Q: What does HSE06 hybrid DFT give for tungsten at the hafnium position paired with strontium at the hafnium position (WHf–SrHf) in monoclinic hafnium oxide (space group P2_1/c, #14) (remark: the host may rearrange around Sr_Hf–W_Hf(+2); shallow levels aren't counted)?
A: The highest thermodynamically stable charge state is 2 e.